DFT-r2SCAN predicts that ZrVB4 [Pbam, #55] has a density of states at the Fermi energy of 0.21 per eV per atom.
DFT-r2SCAN predicts that Y2MgZn2 [P4/mbm, #127] has a number of electrons in occupied 4d states per Y atom of 2.5, a barycentre of the filled part of the Y 4d band referenced to the Fermi energy of -1.44 eV, a number of electrons in occupied 3d states per Zn atom of 9.9 and a barycentre of the filled part of the Zn 3d band referenced to the Fermi energy of -7.25 eV.
DFT-r2SCAN predicts that Sc2TaCo5B2 [P4/mbm, #127] has a d_NN(Co–B) of 2.09 Å, a d_NN(Ta–Co) of 2.56 Å and a d_NN(Sc–B) of 2.58 Å.
DFT-HSE06 predicts that Ba3HoInS6 [R-3c] (remark: 4f levels left out) has a theoretical smallest direct band-gap energy E_g,dir of 3.64 eV.
DFT-r2SCAN gives Y2Pd2Ga3 [C2/m] a bulk elastic modulus of 104 GPa.
DFT-r2SCAN predicts that MnRu5Al6 [Immm, #71] has a Drude plasma energy ħΩ_p of 3.21 eV, an rms band velocity at the Fermi level of 4.38 ×10⁵ m/s, a product of resistivity and mean free path of 22.3 ×10⁻¹⁶ Ω m², a smallest principal plasma frequency of 3.06 eV, a largest principal plasma frequency of 3.33 eV and an electrical resistivity times electron mean free path (ρ·λ) for transport along the best axis of 20.5 ×10⁻¹⁶ Ω m².
DFT-r2SCAN gives L12 TaIr3 [Pm-3m] a bare intraband plasma frequency ħω_p of 5.38 eV, a ħω of the lowest plasmon of 9.22 eV, a solar-weighted absorptance of an optically thick sample of 43 %, a visible light transmission (VLT) through a 10 nm film of 11 % and a mean imaginary dielectric constant ε₂ due to interband transitions at wavelengths of 800 to 2500 nm of 23.
DFT-r2SCAN gives HfN [P63/mmc] a CIE 1976 lightness of 85, an a* (CIELAB colour) of 0.00, a CIELAB yellow-blue coordinate b* of 8 and a metric chroma C*_ab of 8.